DFT results

Calculations on the removal of one surface atom as SiCl2(g) on initially bare Si(100), with buckled dimers (p(2×2)), after adsorbing 8.5 Cl per nm² (1.18 nm² cell) with RPBE//r2SCAN+rVV10 (remark: not checked against measurements; a rebuilt layer, which a real surface needn't reach; an upper bound) yield an E_rem, lowest value among the sites found, any ligands sourced from the surface of 0.65 eV.